Simulation summary

With DFT (PBEsol), we obtain for ZrPd<sub>2</sub>Si<sub>2</sub> [I4/mmm, No. 139] a density of 7.691 g cm⁻³, a mean distance to the closest neighbouring atom of 2.470 Å, an a of 3.905 Å, a cell parameter along the c axis of 10.20 Å and a ⟨d<sub>NN</sub>⟩ (Pd site, 4-fold coordination) of 2.411 Å. With DFT (PBEsol), we obtain for ScAl<sub>3</sub>N<sub>4</sub> [P3m1, No. 156] a density of 3.325 g cm⁻³, a mean distance to the closest neighbouring atom of 1.916 Å, an a of 3.199 Å, a cell parameter along the c axis of 10.25 Å and a ⟨d<sub>NN</sub>⟩ (Sc site, 4-fold coordination) of 2.036 Å. Calculations on LaSn<sub>2</sub>Pb [P4/mmm, No. 123] with DFT (PBEsol) yield a density of 8.827 g cm⁻³, a mean distance to the closest neighbouring atom of 3.383 Å, an a of 4.797 Å, a cell parameter along the c axis of 4.770 Å, an average distance from Pb to its 12 nearest neighbors of 3.386 Å and an average distance from Sn to its 12 nearest neighbors of 3.386 Å. Calculations on rocksalt barium selenide [Fm-3m, No. 225] with DFT (r2SCAN) yield a density of 4.896 g cm⁻³, a mean distance to the closest neighbouring atom of 3.323 Å, an a of 6.645 Å and a ⟨d<sub>NN</sub>⟩ (Se site, 6-fold coordination) of 3.323 Å. Experiment gives it a density of 5.02 g/cm³ (cubic, 298 K) and a = 6.6 Å (cubic, 298 K).